## La6NiTe2 [P-62m]
r2SCAN+rVV10 results
ρλ along the worst axis: 38.2 ×10⁻¹⁶ Ω m²
transport spin polarisation: 9 %

## Fe3TiO6 [P1]
r2SCAN+U results
net magnetization: 0.4 Bohr magnetons per atom

## Cs₃LiPu₂Se₆ [C2/m, #12]
r2SCAN+rVV10 results
hole mass along the b-axis: 4.8 m0
m*h,a: 6.1 m0
hole effective mass mh* normal to the (001) plane: 32 m0

## Ta₄NiGa [P4/mcc, #124]
DFT (r2SCAN) results
volume-normalised absorption cross-section of a small spherical particle in water over 400–700 nm: 12 μm²/μm³
volume-normalised absorption cross-section of a small spherical particle in water over 700–1350 nm: 4.0 μm²/μm³